Calculated properties

Compound; Space group; Case; Theory; Result
MoTiC; R-3m; -; r²SCAN; (ρλ)_c 21.36 10⁻¹⁶ Ω m²
InAgC₄N₄; P-43m; at a pressure of 1.5 GPa; r²SCAN; "a 6.307 Å; ρ 2.163 g cm⁻³; average nearest-neighbor distance ⟨dNN⟩ 1.352 Å; minimum first-shell distance around Ag 2.183 Å; maximum first-shell bond length around silver 2.183 Å; relative volume change -4.391 %"
AlGa₂P₂As; Imm2; (010) plane strained biaxially by +1%; GFN1-xTB (tight binding); "ΔE vs. the undeformed cell 1.828 meV atom⁻¹; average in-plane stress (tensile positive) 1.302 GPa"
LiNaRb₂S₂; P-4m2; -; GGA-PBEsol; "elastic constant C13 19.31 GPa; elastic constant C33 38.64 GPa; elastic constant C44 11.73 GPa; VRH Poisson's ratio 0.280; vL (polycrystal) 3.912 km/s; isotropic aggregate VS 2.163 km/s"
PbCuF₆; R-3; -; GGA-PBEsol; magnetization M 0.12 μ_B/atom
AlSi5Mo2Ru4; I4/mmm; -; GGA-PBEsol; average volume per atom 12.9 A^3/atom
Pd₂W; Immm; -; r²SCAN; "DOS near EF (about ±0.2 eV) 0.544 states/eV per atom; mean carrier speed at the Fermi energy 5.214 10⁵ m/s; Drude plasma energy ħω_p averaged over directions 5.510 eV; orientationally averaged ρλ figure of merit 9.906 10⁻¹⁶ Ω m²"
Ga₃BN₃P; P3m1; -; r²SCAN; average volume per atom 11.6 A^3/atom